Simulation summary

Formula  Symmetry  Functional  Colour CIELAB (L*)  Colour CIELAB (a*)  Colour CIELAB (b*)  Colour CIELAB (C*)
Sr₂MgPd₂Al  Ibam  r2SCAN meta-GGA  86  -3  14  14
Mg₅Pd₄In  P4/mmm  r2SCAN meta-GGA  88  -1  7  7
Ta4GeB2As  P-6m2  r2SCAN meta-GGA  75  3  5  6
CaAg4Sn12  Im-3  r2SCAN meta-GGA  88  1  3  3